First-principles data

Formula	Symmetry	Case	Theory	Remark	Result
a single Co adatom on one layer of pseudomorphic Pd on Cu(100)	-	-	DFT (PBEsol)	not checked against measurements; the adatom is partly embedded, or the surface buckles under it; probably depends on the cell's size; the added element's arrangement is assumed	activation energy for adatom hopping along the easiest direction 0.623 eV; activation energy for adatom exchange with a surface atom 0.893 eV
Ga dangling bond (backed by two As and one O) with Ge in place of the Ga near the interface of Al2O3 on cation-terminated In0.5Ga0.5As(001)	-	0.3 Å from interface 2 on the In0.5Ga0.5As side, bottom cation-terminated In0.5Ga0.5As(001) surface in contact with Al2O3	r2SCAN meta-GGA	one site in one model; one charge is only metastable; the defect moves or rebonds away from this site; the same calculation in HSE06 missed its lab check	trap energy ET − EV for the +2/+1 transition, with respect to the In0.5Ga0.5As valence band -0.19 eV; trap energy ET − EV for the +1/0 transition, with respect to the In0.5Ga0.5As valence band -0.10 eV; trap energy ET − EV for the 0/-2 transition, with respect to the In0.5Ga0.5As valence band 1.15 eV; trap energy ET − EV for the -1/-2 transition, with respect to the In0.5Ga0.5As valence band 0.71 eV
amorphous-phase InGaZnO4	-	Zn atom (neighbours O at 1.97, 1.97, 1.99 and 1.99 Å; nearest metal Zn at 2.84 Å; 4.66 Å from the defect) at an O vacancy holding one H (charge 0; as H on metal; the missing O was bonded to 1 In, 1 Ga and 2 Zn; nearest metals Ga at 2.0 Å, Zn at 2.2 Å, In at 2.3 Å, Zn at 2.4 Å and In at 3.5 Å)	HSE06 on r2SCAN geometries	a learned potential made the glass; it may ionize in a larger cell; this form is never the stable one in HSE06	s-orbital spin population in the atom's PAW sphere 0.006 electrons; on-site p spin magnetisation within the PAW radius 0.004 electrons; d component of the site-projected spin magnetisation (PAW sphere) 0.000 electrons
cubic diamond (carbon)	-	substitutional O atom, charge -1, Cs but nearly C2v symmetry, atom: the defect's O, with 2 C as neighbours	r2SCAN meta-GGA	-	angle between two O–C bonds at the central oxygen atom 127 deg
hexagonal lanthanum oxide	No. 164	Si incorporated on the La sublattice, total spin moment of 1 μB in the 0 charge state and 0 μB in the -1 charge state, with a metastable structure in the -1 charge state	r2SCAN meta-GGA	one charge is never the lowest (negative U); depends on the cell's size; such energies were too low in their lab check	optical ionization energy (vertical) for electron detrapping from charge -1 0.74 eV
lone Zn adatom at a square-microfaceted A step on Rh(111)	-	-	transition-state theory on RPBE with PBEsol's prefactor	the same calculation in r2SCAN+rVV10 missed its lab check on barriers	intralayer hop rate per path on the terrace, 25 °C 6e+10 s⁻¹
wurtzite GaN co-doped with Mg (16.7% of cation sites) and Si (16.7% of cation sites)	-	biaxially strained (0%) (0001) film, single Ga32Mg8Si8N48 SQS, coherent polarization reversal through the layered hexagonal phase	DFT (PBEsol)	the same calculation in r2SCAN+rVV10 missed its lab check; real films switch at far lower fields	Ec,int from the path's maximum slope, forward direction 40.4 MV/cm; intrinsic switching field from the maximum slope of the energy path, backward 40.7 MV/cm
hydroxylated (101) face of α-cristobalite SiO2 with 4.9 OH nm⁻² present as single silanols	-	band of the bend of OH bonded to Si (mixed with the Si-O stretch of OH bonded to Si; 3 modes per cell) at the reacting site after the step O-H* + MoCl5 → O-MoCl4* + HCl, cell area 1.6 nm²	r2SCAN+rVV10	such values missed their lab check in r2SCAN+rVV10; the product may have lower forms	min. harmonic freq. in the band 867 cm⁻¹; ν̃_harm of the band's highest-wavenumber component 898 cm⁻¹